MgCd2ZnO4 (space group P1), neutral V(Mg), 32-atom cell; DFT (LDA); calculated width of the largest electronic gap close to E_F 0.556 eV; calculated energy gap between occupied and unoccupied states 0.000 eV